Simulation summary

With r2SCAN with HSE06's shift, we obtain for amorphous Sn0.13As0.5Te0.37 (remark: a learned potential made the glass) a refractive index at 1550 nm of 4.673.